Simulation summary

Q: What does HSE06+D3(BJ) give for CdN2F2 (C2/m) (remark: doubtful: the result may have an error that comes from the set-up or the analysis)?
A: The maximum zone-centre phonon frequency ω$_{max}$ of the modelled cell is 2479 cm⁻¹.

Task: estimate the DFT (LDA) result for Pb2AlTaO6 (Fm-3m) (-2% biaxial strain in the (001) plane).
Answer: atomic volume 11.4 Å^3/atom

Q: What does DFT (PBEsol) give for rhombohedral ordered Ga$_{0.875}$Al$_{0.125}$P (R3m, No. 160)?
A: The computed electronic band gap is 1.43 eV.

Q: What does DFT (PBEsol) give for tetragonal Nb$_8$Ag (I4/mmm, No. 139) (+1% biaxial strain in the (001) plane)?
A: The softest optical mode frequency at q = 0 (negative if unstable) is 100.0 cm⁻¹.

Task: estimate the DFT (r2SCAN) result for hexagonal CuS (P6$_3$mc, No. 186) (-2.4% biaxial strain in the (0001) plane).
Answer: a-axis lattice constant 3.548 Å, lattice parameter c 24.74 Å, density 4.709 g/cm3, average nearest-neighbor distance ⟨d$_{NN}$⟩ 2.223 Å, smallest first-neighbour distance of sulfur 2.219 Å and first-shell S bond distance (max.) 2.231 Å
Experimentally, unstrained CuS (P63/mmc) has a density of 4.6 g/cm³ (288 to 298 K).

Task: estimate the DFT (r2SCAN) result for orthorhombic Sc$_2$AlN$_3$ (Immm, No. 71).
Answer: atomic volume 10.5 Å^3/atom

Q: What does DFT (r2SCAN) give for monoclinic BeMg3SeTeS2 (Cm, no. 8)?
A: The smallest first-neighbour distance of tellurium is 2.485 Å and the first-shell Te bond distance (max.) is 2.791 Å.

Task: estimate the DFT (PBEsol) result for tetragonal Cs$_4$TeHI (I4mm, No. 107) (remark: doubtful).
Answer: hole effective mass m$_h$* harmonically averaged over directions 2.028 m_0

Q: What does PET-OMat-S (machine-learned potential) give for tetragonal Sr$_3$STe$_2$ (I4/mmm, No. 139)?
A: The bulk elastic modulus is 35 GPa.

Task: estimate the DFT (PBEsol) result for orthorhombic MgMnPt$_2$ (Pmmm, No. 47) (+0.75% uniaxial strain along [110]).
Answer: density of states within about 0.4 eV of the Fermi energy 0.390 states/eV per atom, maximum zone-centre phonon frequency ω$_{max}$ of the modelled cell 310.3 cm⁻¹, largest on-site spin moment 3.868 Bohr magnetons, elastic strain energy 0.434 meV atom⁻¹ and uniaxial normal stress (compression negative) 1.084 GPa

Q: What does MS0 give for YSc2InN4 (P4mm) (+2.25% biaxial strain in the (001) plane)?
A: The atomic volume is 13.0 Å^3/atom.

Q: What does HISS give for orthorhombic LaYPt$_2$ (Amm2, No. 38) (+1.6% biaxial strain in the (001) plane)?
A: The atomic volume is 24.2 Å^3/atom.